{"compound": "aqueous reaction CH3C(O)OOH + H16OSi10 (SMILES O[Si]12[SiH2][SiH]3[SiH2][SiH]([SiH2][SiH]([SiH2]3)[SiH2]1)[SiH2]2) → CH3COOH + H16O2Si10 (SMILES O[Si]12O[SiH2][SiH]3[SiH2][SiH]([SiH2][SiH]([SiH2]3)[SiH2]1)[SiH2]2)", "system": "purely implicit solvation in pure water, undissociated molecules at 1 M", "method": "DLPNO-CCSD(T)/CBS//B3LYP-D4 plus ωB97M-V/SMD solvation", "remark": "checked against only a few measurements", "Gibbs free energy of reaction at 25 °C [kJ/mol]": -505.4}
{"compound": "interstitial H near the interface of amorphous Hf0.5Zr0.5O2 on amorphous SiO2", "system": "0.1 Å into the amorphous Hf0.5Zr0.5O2 from interface 1, bonded to 1 O at charge +1, bonded to 1 Hf at charge -1", "method": "TASK", "remark": "one site in one model; a metastable level in HSE06; its depth differs with its charge; the same calculation in HSE06 missed its lab check", "(+1/0) charge transition level above the a-Hf₀.₅Zr₀.₅O₂ VBM [eV]": 4.92}
{"compound": "amorphous InGaZnO4 of low density (5.24 g/cm³)", "system": "O atom (bonded to 1 In, 1 Ga and 1 Zn; 2.14 Å from the defect) at interstitial H (charge +1; as a hydroxyl; nearest metals Ga at 2.4 Å, Zn at 2.5 Å, Ga at 2.7 Å, Ga at 3.4 Å and Zn at 3.5 Å)", "method": "r²SCAN", "remark": "such values missed their lab check; a learned potential made the glass", "electric quadrupole coupling constant C_Q of the O-17 nucleus [MHz]": 4.33, "quadrupole asymmetry parameter η": 0.86}
{"compound": "Bi-substituted rutile TiO₂ (8-f.u. supercell, 2 Bi_Ti, 1 oxygen vacancy)", "system": "stress-free Cm structure, most stable atomic arrangement found, ideal rutile cell setting (a ≤ b)", "method": "r2SCAN+rVV10", "remark": "this method missed its lab check; the cell is polar, so this may be a frozen ferroelectric's response; undoped rutile TiO2 comes out much too soft", "soft-mode frequency (E ∥ a) [cm⁻¹]": 230, "soft-mode frequency ω_s in the b direction [cm⁻¹]": 230, "soft TO mode frequency for E ∥ c [cm⁻¹]": 131, "soft-mode fraction of the ionic dielectric constant along a": 0.28, "Δε_soft/ε_ion along b": 0.28, "ratio of the soft-mode dielectric strength to the ionic permittivity along c": 0.22}
{"compound": "Al₂O₃", "space_group": "R3̄c", "system": "(101̄0) cleavage, corundum structure, cleaved between layers 1.15 Å apart, both surfaces O-terminated", "method": "r²SCAN", "number of broken bonds per unit area [per nm²]": 25.9, "P-wave modulus perpendicular to the plane [GPa]": 505}
{"compound": "amorphous In₂O₃ with one O atom replaced by F", "system": "in place of an O atom that had three In nearest neighbors at 2.09, 2.10 and 2.17 Å", "method": "DD-PBE0", "remark": "a learned potential made the glass; not checked against measurements; one site in one model", "E_c − ε(+/-) [eV]": -0.97}
{"compound": "rutile TiO₂ with 1 Ti replaced by In and 1 by V in a supercell of 8 formula units", "system": "most stable configuration found, fully relaxed cell, P1 symmetry", "method": "r2SCAN+rVV10", "remark": "not checked against measurements", "average length of the bonds to titanium [Å]": 1.940, "d_min of Ti bonds [Å]": 1.811, "ECN of Ti": 5.5, "maximum displacement of titanium atoms from their ideal sites [Å]": 0.19, "average length of the bonds to vanadium [Å]": 1.782, "d_min of V bonds [Å]": 1.721}
{"compound": "a-In–Ga–Zn–O with cation ratio In:Ga:Zn = 3:1:1", "system": "O atom (bonded to 3 In; 3.94 Å from the defect) at an O vacancy (charge +2; the missing O was bonded to 2 In and 2 Zn; nearest metals In at 2.0 Å, Zn at 2.3 Å, Zn at 2.3 Å, In at 3.0 Å and Zn at 3.4 Å)", "method": "HSE06 on r2SCAN geometries", "remark": "such values missed their lab check; a learned potential made the glass; includes a lasting rearrangement of the glass", "electric quadrupole coupling constant C_Q of the O-17 nucleus [MHz]": 4.75}
{"compound": "gaseous WOCl2", "method": "ωB97X-D3(BJ)", "electric dipole moment [D]": 0.63}
{"compound": "amorphous SiO2 with 4.1 OH per nm²", "system": "reaction Ru(dmbd)(CO)3 → Ru(dmbd)(CO)2* + CO (Ru(dmbd)(CO)3 = tricarbonyl(2,3-dimethylbutadiene)ruthenium) at a full inhibitor layer of (dimethylamino)trimethylsilane (bound by SiMe3(NMe2) + H* → SiC3H9* + C2H7N; 2.8 per nm²), less one molecule per cell,, 1.45 nm² cell, gas at 10 Pa", "method": "transition-state theory on optB88-vdW//r2SCAN+rVV10", "remark": "not checked against measurements; a spectator ligand has slipped on or left its metal; from a constrained structure, not a true saddle; one patch of a glass that a learned potential made; the constraint may raise the top; the slab has a lower form; the true top may be higher; with estimated vibrations", "common logarithm of the net per-site reaction rate in s⁻¹ at 150 °C, competition from other reactions ignored": -28.1, "common logarithm of the net per-site reaction rate in s⁻¹ at 250 °C, competition from other reactions ignored": -23.5, "common logarithm of the net per-site reaction rate in s⁻¹ at 350 °C, competition from other reactions ignored": -20.2}
{"compound": "the reaction chain-C6* → 2 CCC* on Ir(111)", "system": "chain-C6: a chain of bare carbon atoms", "method": "r2SCAN+rVV10//rev-vdW-DF2", "remark": "the same calculation in rev-vdW-DF2 missed its lab check", "barrier height from the adsorbed reactant to the transition state [eV]": 2.04}
{"compound": "a-In–Ga–Zn–O with cation ratio In:Ga:Zn = 2:1:3", "system": "O atom (neighbours Zn at 1.91 Å (which has 4 O), Zn at 1.91 Å (4 O), Zn at 1.96 Å (4 O), Zn at 2.30 Å (5 O); 2.58 Å from the defect) at an O vacancy (charge +2; the missing O was bonded to 1 In and 2 Zn; nearest metals Zn at 2.2 Å, Zn at 2.3 Å, In at 2.4 Å, Zn at 3.1 Å and In at 3.1 Å)", "method": "LAK on r2SCAN geometries", "remark": "such values missed their lab check; a learned potential made the glass", "electric quadrupole coupling constant C_Q of the O-17 nucleus [MHz]": 4.26, "quadrupole asymmetry parameter η": 0.39}
{"compound": "2×1-reconstructed Si(001), otherwise Cl-terminated", "system": "reaction GeH3CH3(g) → GeH2CH3* + H* (dissociative adsorption) at the two atoms of one dimer (bare Si and bare Si), 2.36 nm² surface cell", "method": "transition-state theory on HSE06-D3(BJ)//r2SCAN+rVV10 with a CCSD(T) cluster correction", "remark": "r2SCAN+rVV10 missed its lab check on barriers", "log10 of the surface reaction rate constant in s⁻¹, starting from the adsorbed state, at 800 °C": 11.1, "log10 of the surface reaction rate constant in s⁻¹, starting from the adsorbed state, at 1000 °C": 11.3}
{"compound": "regular Al-O bond near the interface of Al2O3 on Ge(001)", "system": "0.9 Å into the amorphous Al2O3 from interface 1, the upper (001) face of Ge against Al2O3, total charge 0, reaction: Al-O + H2 → Al-H + H-O", "method": "r2SCAN+rVV10", "remark": "one path at one site in one model; not checked against measurements", "relative energy of the initial state (zero: separated neutral site and H₂ gas molecule) [eV]": -0.07, "E_TS relative to neutral site + H₂(g) [eV]": 2.23}
{"compound": "gaseous Fe(dmbd)(CO)2⁺", "system": "cation of: dicarbonyl(2,3-dimethylbutadiene)iron", "method": "ωB97M-V//ωB97X-D3(BJ)", "remark": "a ground state's spin is unsure", "spin multiplicity of the ground state": 2}
{"compound": "monoclinic Ga₂O₃", "system": "C at the O position neighboring N at the O position (C_O–N_O), charge state +3, at the O site coordinated by 3 Ga at 1.84–1.94 Å", "method": "r²SCAN", "QTAIM charge of a single O atom 1.7 Å away from the defect centre [e]": -1.24, "QTAIM charge of a single Ga atom 2.1 Å away from the defect centre [e]": 1.74, "QTAIM charge of a single Ga atom 2.5 Å away from the defect centre [e]": 1.87, "mean Bader charge on 2 Ga atoms at 2.7 Å from the defect centre [e]": 1.96, "QTAIM charge of a single O atom 2.8 Å away from the defect centre [e]": -1.30, "QTAIM charge of a single Ga atom 3.0 Å away from the defect centre [e]": 1.90}
{"compound": "a-In–Ga–Zn–O with cation ratio In:Ga:Zn = 4:2:3", "system": "Zn atom (bonded to 3 O; to 4 O without the defect; 2.37 Å from the defect) at an O vacancy holding one H (charge +1; as H on metal; the missing O was bonded to 1 In, 1 Ga and 1 Zn; nearest metals Ga at 1.8 Å, In at 2.1 Å, Zn at 2.4 Å, In at 3.2 Å and Zn at 3.3 Å)", "method": "r²SCAN", "remark": "such values missed their lab check; a learned potential made the glass", "nuclear quadrupole coupling constant C_Q of ⁶⁷Zn [MHz]": 53.1, "quadrupole asymmetry parameter η": 0.08}
{"compound": "two-atom system of uncharged N and W in free space", "system": "lowest potential curve found, separated-atom asymptote set to zero", "method": "scalar-relativistic r2SCAN", "remark": "not checked against measurements", "pair potential V(r) at r = 0.2 Å [eV]": 8167.0, "pair potential V(r) at r = 0.25 Å [eV]": 4985.6, "pair potential V(r) at r = 0.3 Å [eV]": 3244.0, "pair potential V(r) at r = 0.35 Å [eV]": 2176.5, "pair potential V(r) at r = 0.4 Å [eV]": 1498.8, "pair potential V(r) at r = 0.45 Å [eV]": 1061.9}
{"compound": "single Ti atom adsorbed on Mo(110)", "method": "GGA-PBEsol", "remark": "the same calculation in r2SCAN+rVV10 missed its lab check on barriers", "lowest-barrier direction's hop activation energy [eV]": 0.314}
{"compound": "acetylacetone (enol) adsorbed on β-Si3N4(0001) with 6.0 NH2 and 6.0 NH per nm²", "system": "coverage 0.67 per nm², intact", "method": "RPA@PBEsol//r2SCAN+rVV10", "remark": "not checked against measurements; at best metastable, as a reacted form is lower in r2SCAN+rVV10", "adsorption energy (negative if bound) [eV]": -0.39}
{"compound": "HfMoP", "space_group": "P6̄2m", "system": "after r2SCAN structural relaxation", "method": "LAK + Boltzmann transport with a constant mean free path", "remark": "not checked against measurements", "Δρ_⊥/ρ_0 (orbital, averaged over three axes, Bλ = 100 T·nm) [%]": 2.9, "Δρ_⊥/ρ_0 (orbital, averaged over three axes, Bλ = 1000 T·nm) [%]": 71, "orbital Δρ_∥/ρ_0 averaged over three axes at Bℓ = 100 T·nm [%]": 1.9, "orbital Δρ_∥/ρ_0 averaged over three axes at Bℓ = 1000 T·nm [%]": 36}
{"compound": "rock salt Al0.67Sc0.33N with compensating vacancies on 2.08% of the cation sites and compensating vacancies on 2.08% of the N sites", "system": "stress-free, one quasi-random Al31Sc16N47 cell", "method": "GGA-PBEsol", "a-axis lattice parameter [Å]": 4.222}
{"compound": "polar orthorhombic (Pca21) HfO2 with Mg on 3.12% of the cation sites and compensating vacancies on 1.56% of the O sites", "system": "(111) film at -2% biaxial strain, one quasi-random Hf31MgO63 cell, uniform polarization reversal with oxygen crossing the cation planes, through Pbcm", "method": "r2SCAN+rVV10", "mean anion displacement relative to the cations [Å]": 0.669, "path-averaged Z* per anion [e]": -2.01}
{"compound": "InP", "system": "B at the In position (B_In), ground-state structure at each charge state q", "method": "r²SCAN", "isotropic elastic dipole in charge state 0 (positive for lattice expansion) [eV]": -15.9}